DFT results

GeMoO₄ (No. 109) | r2SCAN+DMFT on the frontier bands at 600 K, paramagnetic | PM-phase gap of the frontier-band model within DMFT 1.38 eV | long-lived local moment from DMFT on the frontier bands 2 μ_B